1. low-density amorphous InGaZnO$_{4}$ (5.53 g/cm³), Ga atom (bonded to 4 O at 1.86 to 1.88 Å), defect-free, melt-quenched sample 2: LAK on r²SCAN geometries (remark: such values missed their lab check; a learned potential made the glass) ⁷¹Ga quadrupolar coupling constant C_Q -15.8 MHz
2. cyclo[CH$_{2}$CH$_{2}$CH$_{2}$CH$_{2}$CH$_{2}$CH$_{2}$CH$_{2}$CH$_{2}$] ring adsorbed on Si-terminated PtSi(011) (b < a < c setting): rev-vdW-DF2 vibrational zero-point energy change accompanying adsorption -0.01 eV, q$_{Bader}$(ads) -0.06 e, ΔΦ upon adsorption (1 adsorbate per 1.58 nm²) -0.14 eV, wavenumber of the stiffest harmonic adsorbate mode 2957 1/cm
3. 2H-WS$_{2}$, As$_\text{W}$ defect: r²SCAN+rVV10 (remark: this charge state isn't settled) net atomic charge of As from Bader analysis, defect charge state -2 0.79 e
4. gas-phase dissociation chd → C6H7 (SMILES [CH]1C=CC=CC1) + H, parent molecule: 1,3-cyclohexadiene: r²SCAN-D4//ωB97X-D3(BJ) (remark: not checked against measurements) energy required to break the bond at T = 0 K 2.86 eV
5. aqueous cleavage of the Si-O bond of Si((CH2)3NH2)(OH)2-OSiH3 (a cluster model of a low-k film or a silane's monolayer) by OH⁻, 3 additional explicit water molecules, 1 M etchant, associative mechanism: r²SCAN-D4/SMD//B3LYP-D4 (remark: this method missed its lab check; the change with temperature is unreliable) log10(k$_{Eyring}$/s⁻¹) per bond at 80 °C with 1 mol/L etchant 2.9
6. single W atom adsorbed on a suspended 2H-MoTe$_{2}$ monolayer: HSE06 (remark: the same atoms are lower as another defect; such values missed their lab check) ε(+/0) − E$_{v}$ 0.54 eV, E$_{c}$ − ε(+/0) 1.03 eV, defect level ε(+1/0) with respect to the vacuum level -4.67 eV
7. amorphous In-Ga-Zn-O (In:Ga:Zn = 2:1:1), O atom (bonded to 2 In and 1 Ga; 3.18 Å from the defect) at an O vacancy holding one H (charge -1; as H on metal; the missing O was bonded to 1 In, 1 Ga and 1 Zn; nearest metals In at 2.2 Å, In at 2.6 Å, Ga at 3.3 Å, Zn at 3.6 Å and Ga at 3.8 Å): LAK on r²SCAN geometries (remark: such values missed their lab check; a learned potential made the glass; it may ionize in a larger cell; metals trap two of the electrons, and in HSE06 such forms are almost never as stable as charge +1; includes a lasting rearrangement of the glass) ¹⁷O QCC (C_Q) 4.19 MHz
8. θ-CuAl$_{2}$, In$_\text{Al}$ defect: RPBE (remark: not checked against measurements) lowest eigenvalue of the elastic dipole tensor (positive for lattice expansion) 4.6 eV, intermediate principal elastic dipole component (sign convention: positive = expansive) 5.1 eV, elastic dipole tensor, max. principal value (> 0 for expansion) 5.8 eV
9. uncovered (111) face of copper, Cl atom (bonded to As, and to Cu of the surface) of intact adsorbed AsCl3, adsorbed at an areal density of 1.14/nm²: r²SCAN ΔSCF on r²SCAN+rVV10 geometries (remark: not checked against measurements; at best metastable, as a reacted form is lower) Cl 2p3/2 binding energy shift relative to Cl bonded to As in gas-phase AsCl$_{3}$ (work function of the adsorbate-free surface added) -2.83 eV, initial-state contribution to the Cl 2p3/2 core-level shift relative to Cl bonded to As in gas-phase AsCl$_{3}$, with the work function of the adsorbate-free surface added 0.28 eV, final-state contribution to the Cl 2p3/2 core-level shift relative to Cl bonded to As in gas-phase AsCl$_{3}$, with the work function of the adsorbate-free surface added -3.11 eV
10. SiOCH, modeled as methylated amorphous SiO$_{2}$ with 2.8 Si-CH$_{3}$ and 1.4 OH per nm², (1,3-cyclohexadiene)(p-cymene)ruthenium adsorbed on a full inhibitor layer of bis(dimethylamino)dimethylsilane (bound by SiMe2(NMe2)2 + H* → SiC4H12N* + C2H7N; 0.7 per nm²), supercell area 1.45 nm², p$_{gas}$ = 10 Pa: transition-state theory on ωB97M-V//r²SCAN+rVV10 (remark: not checked against measurements; one patch of a glass that a learned potential made; the slab may have a lower form; with estimated vibrations) log10 of the equilibrium fractional coverage by the intact molecule at 250 °C, ignoring reactions -6.4
11. otherwise H-covered Si(110), reaction SiH2Cl2(g) → SiHCl2* + H* (dissociative adsorption) at two bonded surface atoms (bare Ge and bare Ge), 1.25 nm² cell: transition-state theory on r²SCAN+rVV10 (remark: this method missed its lab check on barriers) base-10 logarithm of the per-site rate (s⁻¹, per free site) of barrier crossing from the gas at 1 Torr and 400 °C -1.1, base-10 logarithm of the per-site rate (s⁻¹, per free site) of barrier crossing from the gas at 1 Torr and 600 °C -0.6, base-10 logarithm of the per-site rate (s⁻¹, per free site) of barrier crossing from the gas at 1 Torr and 800 °C -0.2, base-10 logarithm of the per-site rate (s⁻¹, per free site) of barrier crossing from the gas at 1 Torr and 1000 °C 0.1, lg(k/s⁻¹), adsorbed state → TS, at 400 °C 7.1, lg(k/s⁻¹), adsorbed state → TS, at 600 °C 8.1
12. dissociative attachment process e + CHClI → H + CClI⁻ in the gas phase: ωB97M-V//ωB97X-D3(BJ) (remark: not checked against measurements) thermodynamic threshold (T = 0 K) 1.86 eV
13. HO$_{2}$⁻-induced Zr–O scission in Zr(OH)$_{3}$-OZr(OH)$_{3}$ (a cluster mimicking ZrO$_{2}$) in aqueous medium via a pathway that preserves the reagent's O–O bond, 3 added explicit waters, c(etchant) = 1 mol/L, via initial addition of the new group to the metal: ωB97M-V/SMD//B3LYP-D4 (remark: this method missed its lab check; no saddle was found, so a constrained structure stands in for it; includes the metal's uptake of water; the metal may hold too few waters; forms with a further bridge, which can be much lower, were left out) electronic energy of the Zr–O bond-forming first transition state with respect to the separated reactants -137.7 kJ/mol
14. 3C-SiC in F-43m, Ti on C's site, charge +2, Ti relaxed off the site, like an interstitial beside a vacancy, no free-carrier scattering, 1e20 defects/cm³: PBEsol (partly with r²SCAN force constants) + T-matrix and Boltzmann transport (remark: the same calculation in r2SCAN missed its lab check on dopants that give free carriers; the defect's scattering is probably a little low; may not be converged in the phonon mesh; from a small supercell, whose images affect the defect strongly) lattice thermal conductivity κ$_{L}$ at 300 K including only the force-constant perturbation of the defect 185 W m-1 K-1
15. Si2N2O in Cmc21, Al on Si's site next to a vacancy of O, charge +1, atom: N with 2 Si at 1.70 to 1.71 Å and 1 Al at 1.75 Å, 1.7 Å from the defect: r²SCAN (remark: the vacancy's electrons may be shared out unevenly) ground-state Bader charge of N -2.32 e, shift in the QTAIM atomic charge of N from its value in the defect-free crystal -0.01 e
16. gas-phase reaction TaCl2(NMe2)3 → TaCl(NMe2)3 + Cl: a collision-limit estimate on CCSD(T)//PBE0-D3(BJ) (remark: not checked against measurements) log10 of the upper limit to the high-pressure-limit rate constant (s⁻¹) at 200 °C -27.7, log10 of the upper limit to the high-pressure-limit rate constant (s⁻¹) at 300 °C -19.9, log10 of the upper limit to the high-pressure-limit rate constant (s⁻¹) at 400 °C -14.4